## gallium(III) nitride, pair made of calcium at the gallium position and iron at the gallium position (Ca_Ga–Fe_Ga), charge 0, spin 2, about Cs symmetry, nucleus: Ca with 4 N at 2.21 to 2.28 Å, part of the defect, 3.15 Å from the atom with the most spin
HSE06 results
remark: the isotropic part lacks core polarization
isotropic ⁴³Ca hyperfine coupling a: -0.21 MHz
anisotropic ⁴³Ca hyperfine constant b (A∥ = a + 2b): 0.42 MHz